Formula, Symmetry, Case, Functional, Remark, Result
splitting of a free MgCl(NiPr2) molecule into neutral Mg(NiPr2) and Cl fragments, -, -, r2SCAN-D4//ωB97X-D3(BJ), not checked against measurements, bond dissociation energy at 0 K 4.87 eV
wurtzite GaN, P63mc, "Si on Ga's site next to interstitial N, charge +1, spin 1/2, about Cs symmetry, nucleus: Ga with 4 N at 1.91 to 1.94 Å, 2.6 Å from the atom with the most spin", r2SCAN on HSE06 geometries, the isotropic part lacks core polarization; in a test radical the isotropic part was over 25% off the all-electron value, A_iso(⁶⁹Ga) 122 MHz; dipolar hyperfine coupling T(⁶⁹Ga) (A∥ = A_iso + 2T) 17.0 MHz
MgZnO2 (Pmc21) with 12.5% of the Zn sites occupied by In (2.6×10²¹ cm⁻³), -, "periodically doped ordered alloy, neutral impurities, r2SCAN cell parameters from before doping, excluding SOC", TASK on r2SCAN geometries, the same calculation in HSE06 missed its lab check; the Fermi level is uncertain, "EF − EV 4.541 eV; increase in the optical gap ΔEg,opt 0.789 eV"
sapphire (Al2O3), -, "V(O)–Hf(Al) pair, charge -2, spin 1/2, about C1 symmetry, nucleus: O with 3 Al at 1.83 to 1.99 Å and 1 Hf at 2.11 Å, 2.11 Å from the atom with the most spin", HSE06, -, ¹⁷O hyperfine coupling (Axx + Ayy + Azz)/3 -9.92 MHz; electron–nuclear dipolar coupling constant T for ¹⁷O (A∥ = A_iso + 2T) -6.50 MHz; oxygen-17 quadrupole coupling constant (QCC) 3.06 MHz; EFG asymmetry parameter η 0.75; net unpaired spin inside the atomic Voronoi polyhedron 0.069 electrons; l = 0 projected spin population in the atom's PAW sphere 0.001 electrons
gas-phase ion-pair formation e⁻ + Ti(CH2tBu)Cl3 → Ti(CH2tBu)Cl2⁺ (rearranged) + Cl⁻ + e⁻, -, -, B2GP-PLYP-D3(BJ)//ωB97X-D3(BJ), not checked against measurements, thermochemical threshold at 0 K 7.65 eV
A-La2O3, -, "Zn(La), charge 0, spin 1/2, about Cs symmetry, nucleus: O with 4 La at 2.38 to 2.46 Å, 2.97 Å from the atom with the most spin, mean of 2 alike", DD-PBE0 on HSE06 geometries, "a lower, rearranged state exists", ¹⁷O hyperfine coupling (Axx + Ayy + Azz)/3 -2.26 MHz; electron–nuclear dipolar coupling constant T for ¹⁷O (A∥ = A_iso + 2T) -3.87 MHz; oxygen-17 quadrupole coupling constant (QCC) -0.69 MHz; net unpaired spin inside the atomic Voronoi polyhedron 0.020 electrons
gas-phase protolysis TaH3Cp2 + N2H4 → TaH2(NH2NH)Cp2 + H2, -, -, ωB97M-V//ωB97X-D3(BJ), this method missed its lab check on transition metals' reaction enthalpies, ΔH_rxn at 298 K 18.2 kJ mol⁻¹; reaction Gibbs energy ΔrG at 100 °C and 1 bar 33.5 kJ mol⁻¹; reaction Gibbs energy ΔrG at 200 °C and 1 bar 37.6 kJ mol⁻¹; reaction Gibbs energy ΔrG at 300 °C and 1 bar 41.3 kJ mol⁻¹; reaction Gibbs energy ΔrG at 400 °C and 1 bar 44.9 kJ mol⁻¹
polar orthorhombic ZrO2 (space group 29) with a cation-site Sn fraction of 6.25%, -, "lattice-matched to the polar phase's (111) plane under +2% biaxial strain, own minimum-energy orientation, cation disorder from a single Zr30Sn2O64 SQS", r2SCAN+rVV10, -, average Bader charge of Sn 2.58 e; average Bader charge of Zr 2.69 e; average Bader charge of O -1.34 e
"AsH3 adsorbed on fluorinated wurtzite ZnO(10-10), with 11.9 F per nm²", -, "coverage 0.75 per nm², intact", RPBE-D3//r2SCAN+rVV10, "not checked against measurements; the surface is metastable, as it has a lower form", "electronic adsorption energy ΔE_ads, exothermic negative -0.39 eV"
"OH-terminated m-HfO2(-111) (terminal OH: 2.3 nm⁻², bridging OH: 2.3 nm⁻²)", -, "I atom (in I3Si; bonded to Si, and to Hf of the surface) of reacted SiI4 (split into I3Si (on Hf and O) and I (on Hf)), at a coverage of 0.76/nm²", r2SCAN ΔSCF on r2SCAN+rVV10 geometries, "its lab check passed, but had no case like this; other products may be lower", binding energy Eb of the iodine 3d5/2 level with respect to the vacuum level of the surface without adsorbates (calibrated to one measured line) 625.67 eV
rutile GeO2, -, "Ru(Ge), charge 0, spin 1, about D2h symmetry, nucleus: O with 3 Ge at 1.87 to 1.92 Å, 3.46 Å from the atom with the most spin, mean of 4 alike", HSE06, -, ¹⁷O hyperfine coupling (Axx + Ayy + Azz)/3 -1.34 MHz; electron–nuclear dipolar coupling constant T for ¹⁷O (A∥ = A_iso + 2T) -0.33 MHz; oxygen-17 quadrupole coupling constant (QCC) 8.00 MHz; EFG asymmetry parameter η 0.03; net unpaired spin inside the atomic Voronoi polyhedron 0.002 electrons; net p-electron spin within the atom's projector augmented-wave sphere 0.001 electrons
adsorbed CO2 on Ir(211) with preadsorbed CO at 7.3 per nm², -, surface cell area 1.09 nm², rev-vdW-DF2, the layer rearranges into a lower form than its reference, closest O(ads)–Ir(surf) contact 2.12 Å; closest C(ads)–Ir(surf) contact 2.03 Å; internal O-C bond length of the adsorbate 1.27 Å